First-principles data

Task: estimate the DFT (PBEsol) result for Zr3Hf4N7 (R-3m, #166).
Answer: volume 12 Å³/atom

Q: What does PET-MAD-S 1.6 (machine-learned potential) give for cadmium indium selenide (CdIn2Se4) (I-4m2, #119)?
A: The volume is 25 Å³/atom.